Calculated properties

- pristine W(110), reaction Ru(EtCp)2 → C14H17Ru* + H* (by C-H scission; Ru(EtCp)2 = bis(ethylcyclopentadienyl)ruthenium) at a full inhibitor layer of trimethoxy(propyl)silane (bound by Si(nPr)(OMe)3 → SiC5H13O2* + CH2O* + ½ H2; 2.0 per nm²), less one molecule per cell,, 10 Pa gas pressure, 1.48 nm² cell: transition-state theory on optB88-vdW//r²SCAN+rVV10 (remark: not checked against measurements; the reference layer relaxed to a lower form; with estimated vibrations) Arrhenius activation energy at 250 °C, relative to the adsorbed state 0.41 eV, log10 of the first-order rate constant for reaction of the adsorbed species, in s⁻¹, at 250 °C 9.1, log10 of the rate constant of the reverse reaction in s⁻¹ at 250 °C 4.8, log10 of the reactive uptake coefficient at 250 °C 0.0
- aqueous-phase [Au(CH4N2S)(H2O)]+, linear, singlet, ligand bound by 1 S; ligand, in any protonation state: thiourea: B3LYP-D4/C-PCM with no outer waters harmonic frequency of the highest-energy normal mode 3787 cm-1
- diamond cubic Si (Fd-3m), In on Si's site next to interstitial C, charge 0, spin 1/2, about Cs symmetry, nucleus: Si with 4 Si at 2.32 to 2.36 Å, 3.36 Å from the atom with the most spin, mean of 2 alike: DD-PBE0 on HSE06 geometries (remark: sensitive to the k-mesh; the isotropic part lacks core polarization) isotropic part of the ²⁹Si hyperfine tensor -44.8 MHz, ²⁹Si anisotropic hyperfine parameter b (with A∥ = a + 2b) -5.19 MHz
- amorphous mixed oxide of indium, gallium and zinc in the atomic proportions 10:1:1, O atom (bonded to 3 In at 2.08 to 2.12 Å), non-defective cell, melt-quench realization 2: DFT-r2SCAN (remark: such values missed their lab check; a learned potential made the glass) C_Q(¹⁷O) 5.00 MHz, asymmetry ηQ of the quadrupole coupling tensor 0.59